Calculated properties

Compound, Space group, System, Functional, Remark, Result
zinc-blende gallium antimonide, -, "B replacing Ga, uncharged defects, concentration 1×10^20 cm^-3", PBEsol (partly with r²SCAN force constants) + T-matrix and Boltzmann transport, the same calculation in r2SCAN missed its lab check; the host's gap nearly or wholly closes in this functional, mean phonon-defect scattering rate from the mass change alone (0.5 THz) 0.016 ns⁻¹; mean phonon-defect scattering rate from the mass change alone (1 THz) 0.35 ns⁻¹; mean phonon-defect scattering rate from the mass change alone (1.5 THz) 5.0 ns⁻¹; mean phonon-defect scattering rate from the mass change alone (2 THz) 16 ns⁻¹; mean phonon-defect scattering rate from the mass change alone (3 THz) 2.6 ns⁻¹
4H-silicon carbide, P63mc, "Cr replacing C, 4H lattice with 1·10²⁰ cm⁻³ off-site Cr_C(k) centers, similar to vacancy-interstitial complexes, q = +1, 3 unpaired electrons each, ignoring phonon scattering by electrons and holes", r²SCAN + T-matrix and Boltzmann transport, this method missed its lab check on dopants that give free carriers; leaves out scattering by the defect's spin or reorientation, mean phonon-defect scattering rate from the mass change alone (2 THz) 0.16 ns⁻¹; mean phonon-defect scattering rate from the mass change alone (3 THz) 0.92 ns⁻¹; mean phonon-defect scattering rate from the mass change alone (4 THz) 3.7 ns⁻¹; mean phonon-defect scattering rate from the mass change alone (6 THz) 44 ns⁻¹; mean phonon-defect scattering rate from the mass change alone (8 THz) 120 ns⁻¹; mean phonon-defect scattering rate from the mass change alone (12 THz) 46 ns⁻¹
α-Ga2O3, R-3c, "H on O's site, charge +1, no free-carrier scattering, 1e20 defects/cm³", PBEsol (partly with r²SCAN force constants) + T-matrix and Boltzmann transport, the same calculation in r2SCAN missed its lab check on dopants that give free carriers, mean phonon-defect scattering rate from the mass change alone (1.5 THz) 0.011 ns⁻¹; mean phonon-defect scattering rate from the mass change alone (2 THz) 0.032 ns⁻¹; mean phonon-defect scattering rate from the mass change alone (3 THz) 0.13 ns⁻¹; mean phonon-defect scattering rate from the mass change alone (4 THz) 0.25 ns⁻¹; mean phonon-defect scattering rate from the mass change alone (6 THz) 0.18 ns⁻¹; mean phonon-defect scattering rate from the mass change alone (8 THz) 2.3 ns⁻¹
indium gallium zinc oxide, R3m, "Zr replacing Ga, ordered cell, defect charge +1, defect density 1e20 cm⁻³, scattering by free carriers not included", PBEsol (partly with r²SCAN force constants) + T-matrix and Boltzmann transport, "the same calculation in r2SCAN missed its lab check on dopants that give free carriers; the real, disordered material conducts heat much less well", mean phonon-defect scattering rate from the mass change alone (0.5 THz) 0.00059 ns⁻¹; mean phonon-defect scattering rate from the mass change alone (1 THz) 0.0095 ns⁻¹; mean phonon-defect scattering rate from the mass change alone (1.5 THz) 0.053 ns⁻¹; mean phonon-defect scattering rate from the mass change alone (2 THz) 0.17 ns⁻¹; mean phonon-defect scattering rate from the mass change alone (3 THz) 0.45 ns⁻¹; mean phonon-defect scattering rate from the mass change alone (4 THz) 4.6 ns⁻¹
bixbyite indium sesquioxide, Ia-3, "Er replacing In, In(C2) site, charge q = 0, n_def = 1e20 cm⁻³", PBEsol (partly with r²SCAN force constants) + T-matrix and Boltzmann transport, the same calculation in r2SCAN missed its lab check, mean phonon-defect scattering rate from the mass change alone (0.5 THz) 0.0036 ns⁻¹; mean phonon-defect scattering rate from the mass change alone (1 THz) 0.063 ns⁻¹; mean phonon-defect scattering rate from the mass change alone (1.5 THz) 0.39 ns⁻¹; mean phonon-defect scattering rate from the mass change alone (2 THz) 1.7 ns⁻¹; mean phonon-defect scattering rate from the mass change alone (3 THz) 13 ns⁻¹; mean phonon-defect scattering rate from the mass change alone (4 THz) 17 ns⁻¹
zinc-blende Ge0.5Si0.5, -, "Pd replacing Ge, ordered structure, neutral charge state, defect concentration 1×10²⁰ cm⁻³", PBEsol (partly with r²SCAN force constants) + T-matrix and Boltzmann transport, "the same calculation in r2SCAN missed its lab check; rough, as its electronic state depends on the k-points; the real, disordered material conducts heat much less well; the force constants are rough", mean phonon-defect scattering rate from the mass change alone (0.5 THz) 0.0027 ns⁻¹; mean phonon-defect scattering rate from the mass change alone (1 THz) 0.050 ns⁻¹; mean phonon-defect scattering rate from the mass change alone (1.5 THz) 0.37 ns⁻¹; mean phonon-defect scattering rate from the mass change alone (2 THz) 3.1 ns⁻¹; mean phonon-defect scattering rate from the mass change alone (3 THz) 15 ns⁻¹; mean phonon-defect scattering rate from the mass change alone (4 THz) 11 ns⁻¹
germanium-I, -, "substitutional O, charge state -1, 1 unpaired electron, off-center O, resembling a vacancy-interstitial pair, phonon-carrier scattering neglected, defect concentration 1×10²⁰ cm⁻³", PBEsol (partly with r²SCAN force constants) + T-matrix and Boltzmann transport, "the same calculation in r2SCAN missed its lab check on dopants that give free carriers; leaves out scattering by the defect's spin or reorientation; from a small supercell, whose images affect the defect strongly; the host's gap nearly or wholly closes in this functional; rough, as an atom is too loosely held to be harmonic; the force constants are rough; sensitive to a small gap between the defect's levels", mean phonon-defect scattering rate from the mass change alone (0.5 THz) 0.0083 ns⁻¹; mean phonon-defect scattering rate from the mass change alone (1 THz) 0.14 ns⁻¹; mean phonon-defect scattering rate from the mass change alone (1.5 THz) 0.93 ns⁻¹; mean phonon-defect scattering rate from the mass change alone (2 THz) 5.5 ns⁻¹; mean phonon-defect scattering rate from the mass change alone (3 THz) 28 ns⁻¹; mean phonon-defect scattering rate from the mass change alone (4 THz) 7.0 ns⁻¹
ZB gallium(III) arsenide, -, "Cd replacing Ga, q = -1, n_def = 1 × 10²⁰ cm⁻³, no scattering by free carriers", HSE06 (partly with r²SCAN force constants) + T-matrix and Boltzmann transport, the same calculation in r2SCAN missed its lab check on dopants that give free carriers, mean phonon-defect scattering rate from the mass change alone (0.5 THz) 0.0041 ns⁻¹; mean phonon-defect scattering rate from the mass change alone (1 THz) 0.088 ns⁻¹; mean phonon-defect scattering rate from the mass change alone (1.5 THz) 0.87 ns⁻¹; mean phonon-defect scattering rate from the mass change alone (2 THz) 9.4 ns⁻¹; mean phonon-defect scattering rate from the mass change alone (3 THz) 8.7 ns⁻¹; mean phonon-defect scattering rate from the mass change alone (4 THz) 1.7 ns⁻¹
wurtzite aluminum nitride, -, "As replacing N, charge state +2, 2 unpaired electrons, free-carrier scattering neglected, defect concentration 1 × 10²⁰ cm⁻³", HSE06 (partly with r²SCAN force constants) + T-matrix and Boltzmann transport, "the same calculation in r2SCAN missed its lab check on dopants that give free carriers; leaves out scattering by the defect's spin or reorientation; rough, as its electronic state depends on the k-points", mean phonon-defect scattering rate from the mass change alone (2 THz) 0.71 ns⁻¹; mean phonon-defect scattering rate from the mass change alone (3 THz) 4.8 ns⁻¹; mean phonon-defect scattering rate from the mass change alone (4 THz) 24 ns⁻¹; mean phonon-defect scattering rate from the mass change alone (6 THz) 190 ns⁻¹; mean phonon-defect scattering rate from the mass change alone (8 THz) 59 ns⁻¹; mean phonon-defect scattering rate from the mass change alone (12 THz) 85 ns⁻¹
alpha-Al2O3, R-3c, "Si on Al's site, charge -1, no free-carrier scattering, 1e20 defects/cm³", HSE06 (partly with r²SCAN force constants) + T-matrix and Boltzmann transport, the same calculation in r2SCAN missed its lab check on dopants that give free carriers, mean phonon-defect scattering rate from the mass change alone (2 THz) 0.00012 ns⁻¹; mean phonon-defect scattering rate from the mass change alone (3 THz) 0.00068 ns⁻¹; mean phonon-defect scattering rate from the mass change alone (4 THz) 0.0024 ns⁻¹; mean phonon-defect scattering rate from the mass change alone (6 THz) 0.020 ns⁻¹; mean phonon-defect scattering rate from the mass change alone (8 THz) 0.13 ns⁻¹; mean phonon-defect scattering rate from the mass change alone (12 THz) 0.19 ns⁻¹
carbon, Fd-3m, "substitutional Pd, charge state -1, 3 unpaired electrons, free-carrier scattering neglected, defect concentration 1 × 10²⁰ cm⁻³", r²SCAN + T-matrix and Boltzmann transport, this method missed its lab check on dopants that give free carriers; leaves out scattering by the defect's spin or reorientation, mean phonon-defect scattering rate from the mass change alone (4 THz) 4.5 ns⁻¹; mean phonon-defect scattering rate from the mass change alone (6 THz) 64 ns⁻¹; mean phonon-defect scattering rate from the mass change alone (8 THz) 860 ns⁻¹; mean phonon-defect scattering rate from the mass change alone (12 THz) 120 ns⁻¹; mean phonon-defect scattering rate from the mass change alone (16 THz) 62 ns⁻¹; mean phonon-defect scattering rate from the mass change alone (24 THz) 76 ns⁻¹
B4 zinc(II) oxide, -, "Mg replacing Zn, uncharged defects, concentration 1×10^20 cm^-3", r²SCAN + T-matrix and Boltzmann transport, this method missed its lab check, mean phonon-defect scattering rate from the mass change alone (1.5 THz) 0.32 ns⁻¹; mean phonon-defect scattering rate from the mass change alone (2 THz) 0.98 ns⁻¹; mean phonon-defect scattering rate from the mass change alone (3 THz) 8.9 ns⁻¹; mean phonon-defect scattering rate from the mass change alone (4 THz) 24 ns⁻¹
zinc-blende indium(III) arsenide, F-43m, "N replacing As, uncharged defects, concentration 1×10^20 cm^-3", r²SCAN + T-matrix and Boltzmann transport, this method missed its lab check; the host's gap nearly or wholly closes in this functional, mean phonon-defect scattering rate from the mass change alone (0.5 THz) 0.017 ns⁻¹; mean phonon-defect scattering rate from the mass change alone (1 THz) 0.36 ns⁻¹; mean phonon-defect scattering rate from the mass change alone (1.5 THz) 4.0 ns⁻¹; mean phonon-defect scattering rate from the mass change alone (2 THz) 7.8 ns⁻¹
magnesia, Fm-3m, "Li replacing Mg, q = -1, n_def = 1 × 10²⁰ cm⁻³, no scattering by free carriers", PBEsol (partly with r²SCAN force constants) + T-matrix and Boltzmann transport, the same calculation in r2SCAN missed its lab check on dopants that give free carriers, mean phonon-defect scattering rate from the mass change alone (2 THz) 0.047 ns⁻¹; mean phonon-defect scattering rate from the mass change alone (3 THz) 0.24 ns⁻¹; mean phonon-defect scattering rate from the mass change alone (4 THz) 0.72 ns⁻¹; mean phonon-defect scattering rate from the mass change alone (6 THz) 3.4 ns⁻¹; mean phonon-defect scattering rate from the mass change alone (8 THz) 12 ns⁻¹; mean phonon-defect scattering rate from the mass change alone (12 THz) 16 ns⁻¹
zinc-blende boron nitride, -, "C replacing B, neutral charge state, 1 unpaired electron, defect concentration 1 × 10²⁰ cm⁻³", r²SCAN + T-matrix and Boltzmann transport, this method missed its lab check; leaves out scattering by the defect's spin or reorientation, mean phonon-defect scattering rate from the mass change alone (3 THz) 0.00020 ns⁻¹; mean phonon-defect scattering rate from the mass change alone (4 THz) 0.00067 ns⁻¹; mean phonon-defect scattering rate from the mass change alone (6 THz) 0.0036 ns⁻¹; mean phonon-defect scattering rate from the mass change alone (8 THz) 0.013 ns⁻¹; mean phonon-defect scattering rate from the mass change alone (12 THz) 0.090 ns⁻¹; mean phonon-defect scattering rate from the mass change alone (16 THz) 0.48 ns⁻¹
cubic boron arsenide, -, "O replacing As, defect charge +1, O in a relaxed off-site position, scattering by free carriers excluded, 1e20 defects per cm³", r²SCAN + T-matrix and Boltzmann transport, this method missed its lab check on dopants that give free carriers, mean phonon-defect scattering rate from the mass change alone (1.5 THz) 0.13 ns⁻¹; mean phonon-defect scattering rate from the mass change alone (2 THz) 0.40 ns⁻¹; mean phonon-defect scattering rate from the mass change alone (3 THz) 1.9 ns⁻¹; mean phonon-defect scattering rate from the mass change alone (4 THz) 6.4 ns⁻¹; mean phonon-defect scattering rate from the mass change alone (6 THz) 37 ns⁻¹; mean phonon-defect scattering rate from the mass change alone (8 THz) 60 ns⁻¹
zinc-blende aluminum arsenide, -, "Sb replacing As, uncharged defects, concentration 1×10^20 cm^-3", r²SCAN + T-matrix and Boltzmann transport, this method missed its lab check, mean phonon-defect scattering rate from the mass change alone (0.5 THz) 0.0063 ns⁻¹; mean phonon-defect scattering rate from the mass change alone (1 THz) 0.12 ns⁻¹; mean phonon-defect scattering rate from the mass change alone (1.5 THz) 0.93 ns⁻¹; mean phonon-defect scattering rate from the mass change alone (2 THz) 6.1 ns⁻¹; mean phonon-defect scattering rate from the mass change alone (3 THz) 26 ns⁻¹; mean phonon-defect scattering rate from the mass change alone (4 THz) 16 ns⁻¹
monoclinic hafnium dioxide, P21/c, "H replacing O, threefold-coordinated O site, charge state -1, H displaced off-site on relaxation, free-carrier scattering neglected, defect concentration 1×10²⁰ cm⁻³", r²SCAN + T-matrix and Boltzmann transport, this method missed its lab check on dopants that give free carriers; the change in the bonds probably reaches beyond the atoms calculated; the host's anharmonic force constants fit less well than usual, mean phonon-defect scattering rate from the mass change alone (1.5 THz) 0.0082 ns⁻¹; mean phonon-defect scattering rate from the mass change alone (2 THz) 0.023 ns⁻¹; mean phonon-defect scattering rate from the mass change alone (3 THz) 0.10 ns⁻¹; mean phonon-defect scattering rate from the mass change alone (4 THz) 0.52 ns⁻¹; mean phonon-defect scattering rate from the mass change alone (6 THz) 6.9 ns⁻¹; mean phonon-defect scattering rate from the mass change alone (8 THz) 27 ns⁻¹
cubic boron phosphide, -, "As replacing B, q = +1, 1 unpaired spin, defect density 1e20 cm⁻³, without phonon-carrier scattering", PBEsol (partly with r²SCAN force constants) + T-matrix and Boltzmann transport, "the same calculation in r2SCAN missed its lab check on dopants that give free carriers; leaves out scattering by the defect's spin or reorientation; from a small supercell, whose images affect the defect strongly", mean phonon-defect scattering rate from the mass change alone (1.5 THz) 0.18 ns⁻¹; mean phonon-defect scattering rate from the mass change alone (2 THz) 0.66 ns⁻¹; mean phonon-defect scattering rate from the mass change alone (3 THz) 5.1 ns⁻¹; mean phonon-defect scattering rate from the mass change alone (4 THz) 35 ns⁻¹; mean phonon-defect scattering rate from the mass change alone (6 THz) 180 ns⁻¹; mean phonon-defect scattering rate from the mass change alone (8 THz) 74 ns⁻¹
zinc-blende indium(III) phosphide, F-43m, "Ta replacing In, defect conc. 1E20/cm³, zero charge, 2 unpaired e⁻", PBEsol (partly with r²SCAN force constants) + T-matrix and Boltzmann transport, "the same calculation in r2SCAN missed its lab check; leaves out scattering by the defect's spin or reorientation; from a small supercell, whose images affect the defect strongly", mean phonon-defect scattering rate from the mass change alone (0.5 THz) 0.022 ns⁻¹; mean phonon-defect scattering rate from the mass change alone (1 THz) 0.73 ns⁻¹; mean phonon-defect scattering rate from the mass change alone (1.5 THz) 19 ns⁻¹; mean phonon-defect scattering rate from the mass change alone (2 THz) 13 ns⁻¹; mean phonon-defect scattering rate from the mass change alone (3 THz) 1.6 ns⁻¹
hexagonal gallium(III) nitride, -, "Al replacing Ga, uncharged defects, concentration 1×10^20 cm^-3", r²SCAN + T-matrix and Boltzmann transport, this method missed its lab check, mean phonon-defect scattering rate from the mass change alone (1 THz) 0.016 ns⁻¹; mean phonon-defect scattering rate from the mass change alone (1.5 THz) 0.082 ns⁻¹; mean phonon-defect scattering rate from the mass change alone (2 THz) 0.25 ns⁻¹; mean phonon-defect scattering rate from the mass change alone (3 THz) 1.3 ns⁻¹; mean phonon-defect scattering rate from the mass change alone (4 THz) 4.6 ns⁻¹; mean phonon-defect scattering rate from the mass change alone (6 THz) 35 ns⁻¹
rutile SnO2, P42/mnm, "Y on Sn's site, charge -1, no free-carrier scattering, 1e20 defects/cm³", HSE06 (partly with r²SCAN force constants) + T-matrix and Boltzmann transport, the same calculation in r2SCAN missed its lab check on dopants that give free carriers, mean phonon-defect scattering rate from the mass change alone (1.5 THz) 0.051 ns⁻¹; mean phonon-defect scattering rate from the mass change alone (2 THz) 0.18 ns⁻¹; mean phonon-defect scattering rate from the mass change alone (3 THz) 1.4 ns⁻¹; mean phonon-defect scattering rate from the mass change alone (4 THz) 8.8 ns⁻¹; mean phonon-defect scattering rate from the mass change alone (6 THz) 13 ns⁻¹; mean phonon-defect scattering rate from the mass change alone (8 THz) 7.6 ns⁻¹